Simulation summary

At the DFT-PBEsol level, SrCuPb (P6_3/mmc, No. 194) (lattice fixed to that of SrCuGe) shows a mean nearest-neighbor separation of 2.699 Å and a ⟨dNN⟩ (Pb site, 3-fold coordination) of 2.390 Å.
According to DFT-r2SCAN, alpha-NbPd3 ((110)-plane biaxial strain: +3%, cell clamped out of plane) has a mean nearest-neighbor separation of 2.761 Å, a minimum first-shell distance around Nb of 2.761 Å and a maximum first-shell Nb–neighbour separation r_max of 2.864 Å.
According to DFT-r2SCAN, Zn5S3Se2 (R3m, No. 160) (-2.25% strain along the [0001] axis, no transverse cell relaxation) has a mean nearest-neighbor separation of 2.340 Å, a minimum first-shell distance around Se of 2.398 Å and a maximum first-shell Se–neighbour separation r_max of 2.428 Å.
At the DFT-r2SCAN level, Ti2CuAl2 (R3m, No. 160) (+2% strain along the [0001] axis, no transverse cell relaxation) shows a mean nearest-neighbor separation of 2.733 Å, a minimum first-shell distance around Al of 2.607 Å and a maximum first-shell Al–neighbour separation r_max of 2.888 Å.
According to DFT-r2SCAN, Cu4NiSn (C2, No. 5) (lattice fixed to that of Cu4AuSn) has a mean nearest-neighbor separation of 2.643 Å and a ⟨dNN⟩ (Ni site, 12-fold coordination) of 2.718 Å.
According to DFT-HSE06, Cd2CrAl3O8 (R-3m, No. 166) (+2.25% shear, axes [11-20] and [0001]) has a mean nearest-neighbor separation of 1.961 Å, a minimum first-shell distance around Cr of 2.004 Å and a maximum first-shell Cr–neighbour separation r_max of 2.021 Å.
According to DFT-HSE06, NaCdI3 (R-3, No. 148) ((0001)-plane biaxial strain: +2%, cell clamped out of plane) has a mean nearest-neighbor separation of 3.056 Å, a minimum first-shell distance around Cd of 3.015 Å and a maximum first-shell Cd–neighbour separation r_max of 3.061 Å.
According to DFT-r2SCAN, Au8In2SnPbSb4 (Cmmm) (+3% shear strain between [100] and [010]) has a mean nearest-neighbor separation of 2.825 Å, a minimum first-shell distance around In of 2.779 Å and a maximum first-shell In–neighbour separation r_max of 2.868 Å.